Q: What does AM05 give for Co4GaAl2Sn (Pmmm) (remark: doubtful: it includes the strain energy of another functional's geometry)?
A: The energy of mixing from Co4GaAl3 and Co4GaSn3 in the Pmmm structure is 26.37 meV/atom.